Simulation summary

Measurements on HfSe2 (P-3m1) find a density of 7.46 g/cm³. With r2SCAN+D3(BJ), we obtain for cubic HfSe₂ (hafnium selenide) (Pa3̄, no. 205) a calculated density of 7.983 g/cc, a mean nearest-neighbour distance of 2.677 Å, an a-axis lattice constant of 6.542 Å and a shortest Hf nearest-neighbor distance of 2.677 Å.